gallium aluminum nitride (Ga3AlN4) (P3m1, No. 156), (11-20) surface plane, slab thickness = 4.7 Å
functional: HSE06@PBE
theoretical band-gap energy: 2.67 eV
lab value: Al0.25Ga0.75N (alloy): optical gap 4.2 eV (film, nanostructure, 10 K, approximate absorption edge, waveguide layer in GaN quantum dot heterostructure, photoluminescence excitation)

Ba4Pd8PN3Sb4 (I4mm, No. 107)
functional: DFT-PBE
theoretical band-gap energy: 0.00 eV

alpha-SnO
functional: DFT (LDA)
remark: doubtful: the gap is so narrow that the bands may be crossed or inverted
theoretical band-gap energy: 0.14 eV
lab value: band gap 0.7 eV (indirect, optical absorption)

α-CuInSe2(110) surface, slab thickness = 6.1 Å
functional: HSEsol
theoretical band-gap energy: 1.42 eV
lab value: CuInSe2 (chalcopyrite, I-42d): band gap 1.05 eV (p-type)